First-principles data

crystal; space group; theory; remark; mixing enthalpy with respect to I-42m MgNa2SiSe4 and I-42m ZnNa2SiSe4 [meV/atom]
orthorhombic MgNa4Se8Si2Zn; Amm2; HSE12; doubtful: it includes the strain energy of another functional's geometry; 1.367